Simulation summary

Compound & Case & Functional & Remark & ¹⁷O C_Q [MHz] & EFG asymmetry parameter η \\
\hline
a-InGaZnO$_{4}$ at a low density of 5.24 g/cm³ & O atom (bonded to 1 In and 2 Ga; 3.42 Å from the defect) at an O vacancy holding two H (charge 0; as two H on metals; the missing O was bonded to 2 Ga and 1 Zn; nearest metals Zn at 1.7 Å, Ga at 2.0 Å, Ga at 2.7 Å, Zn at 2.8 Å and Zn at 3.5 Å) & r²SCAN & such values missed their lab check; a learned potential made the glass; includes a lasting rearrangement of the glass & 5.78 & 0.44 \\